Ca2RhPtSn4 [No. 38] by r²SCAN (remark: metallic, and in good metals electrons carry most of the heat) => B/G ratio 2.10, speed of sound (longitudinal) 3.92 km/s, transverse elastic wave velocity v_t 2.12 km/s, Debye sound velocity v_D 2.36 km/s, Debye temperature (Θ_D) 249 K, κ_min 0.57 W m-1 K-1
Ba2AuAl2 [No. 15] by r²SCAN (remark: metallic, and in good metals electrons carry most of the heat) => B/G ratio 2.36, speed of sound (longitudinal) 2.96 km/s, transverse elastic wave velocity v_t 1.54 km/s, Debye sound velocity v_D 1.72 km/s, Debye temperature (Θ_D) 163 K, κ_min 0.34 W m-1 K-1